DFT results

crystal  symmetry  case  functional  remark  result
pair of neutral Fe and Cu atoms in vacuum  -  unrestricted formalism, lowest electronic state obtained  scalar-relativistic Hartree-Fock  unlike r2SCAN's  N↑ − N↓ at 0.5 Å separation 3; N↑ − N↓ at 1.2 Å separation 5
HfO2(-111) (monoclinic, hydroxylated, 2.3 terminal OH nm⁻² + 2.3 bridging OH nm⁻²)  -  C atom (in C3H7Cl2Si; bonded to 2 H and 2 C) of reacted Si(nPr)Cl3 (split into C3H7Cl2Si (on Hf and O) and Cl (on Hf)), surface concentration Γ = 0.76 nm⁻²  r2SCAN ΔSCF on r2SCAN+rVV10 geometries  its lab check passed, but had no case like this; other products may be lower  BE(C 1s) relative to E_vac of the surface prior to adsorption (single-line experimental calibration) 289.52 eV
Al(CH3)Cl2* → AlCl2* + CH3* on Ni(111)  -  -  r2SCAN+rVV10//rev-vdW-DF2  this method puts whole depositions too far uphill; a bond is so stretched that an adsorbate may be little more than its pieces  ΔE of reaction with adsorbates at infinite separation 0.01 eV
gaseous ZrOF⁻  -  singlet, anion of: fluorooxozirconium  ωB97X-D3(BJ)  -  Zr–O separation 1.756 angstrom; Zr–F separation 1.962 angstrom; ∠F–Zr–O 110 °
ZrO2 (T phase, P42/nmc symmetry)  -  on a (111) polar-phase template at -2% epitaxial strain, each phase in its own minimum-energy orientation  DFT-PBEsol  the same calculation in r2SCAN+rVV10 missed its lab check  ⟨ε^S⟩, static relative permittivity 50.7; out-of-plane static permittivity at fixed strain, fourfold axis about 55° from the film normal 71.1; smallest principal component of the clamped static dielectric tensor 19.3; intermediate principal static dielectric constant at constant strain 42.0; largest principal static relative permittivity ε^S 90.8
wurtzite AlN with Ca on 8.33% of the cation sites and Hf on 8.33% of the cation sites  -  (0001) film at -2% biaxial strain, one quasi-random Al40Ca4Hf4N48 cell  DFT-PBEsol  not checked against measurements  unit-cell edge length a 3.146 angstrom; cell parameter c 5.128 angstrom
c-[C(C)CCHCHCHCH]* + O* → c-[C(C)CCCHCHCH]* + OH* on Ru(10-15)  -  -  RPBE//rev-vdW-DF2  not checked against measurements  ΔE of reaction with adsorbates at infinite separation 0.72 eV
breaking of the Ta-O bond in a cluster model of Ta2O5, TaO(OH)2-OTaO(OH)2, on reaction with HF2⁻ in the aqueous phase  -  3 additional explicit water molecules, 1 M etchant, pathway in which the metal first binds the incoming group  LC-ωPBE-D3(BJ)/SMD//B3LYP-D4  this method missed its lab check; includes the metal's uptake of water; the metal may hold too few waters; forms with a further bridge, which can be much lower, were left out  G(reactant complex) − G(separated reactants) at 25 °C -42.9 kJ mol⁻¹; G_rel of the Ta–F bond-forming, H-transfer transition state TS1 (25 °C, zero at separated reactants) -23.0 kJ mol⁻¹; Gibbs free energy of the first intermediate (bond intact, new non-water ligand on the metal) relative to the separated reactants at 25 °C -95.9 kJ mol⁻¹; Gibbs free energy of TS2 (Ta–F bond formation with H transfer) relative to the separated reactants at 25 °C -79.8 kJ mol⁻¹; G_rel of intermediate 2 after coordination of a new non-water ligand to the metal and before bond cleavage (25 °C, reference: separated reactants) -156.8 kJ mol⁻¹; free energy of the third transition state (2 hydrogen transfers) relative to the isolated reactants at 25 °C -100.3 kJ mol⁻¹
gaseous ZrF4  -  name: zirconium tetrafluoride  binary-encounter-Bethe (BEB) theory on Hartree-Fock orbitals with an ωB97M-V threshold  not checked against measurements; Hartree-Fock's electronic state may differ from DFT's  ⟨σ_ion v⟩ for Maxwellian electrons at kT_e = 2 eV 1.8e-17 m³/s; ⟨σ_ion v⟩ for Maxwellian electrons at kT_e = 3 eV 3.1e-16 m³/s; ⟨σ_ion v⟩ for Maxwellian electrons at kT_e = 5 eV 3.7e-15 m³/s; ⟨σ_ion v⟩ for Maxwellian electrons at kT_e = 10 eV 3e-14 m³/s
amorphous Al2O3 with a surface OH density of 7.2 nm⁻²  -  C atom (bonded to 2 N, and to Al of the surface) of intact adsorbed 1,3-dimethylimidazol-2-ylidene, surface concentration Γ = 0.90 nm⁻²  r2SCAN ΔSCF on r2SCAN+rVV10 geometries  one small patch, and a learned potential made the glass; the surface is metastable, as it has a lower form  BE(C 1s) relative to E_vac of the surface prior to adsorption (single-line experimental calibration) 291.32 eV
Au  Fm-3m  H migration by the interstitial mechanism, path: the lowest for long-range travel  DFT-PBEsol  this method missed its lab check  migration volume (positive if pressure raises the barrier) -0.9 Å^3; strain derivative of the migration barrier for biaxial strain in the (111) plane (tensile positive) 6 meV/%; smallest signed change in migration barrier per unit tensile strain over all orientations, uniaxial stress along [100] -1 meV/%; highest change in migration barrier per unit tensile strain over all orientations, uniaxial stress along [100] 4 meV/%
dissociative attachment process e + BHBr2 → Br⁻ + BHBr in the gas phase  -  -  PBE0-D3(BJ)//ωB97X-D3(BJ)  not checked against measurements  minimum energy thermochemically required for the reaction at 0 K 1.11 eV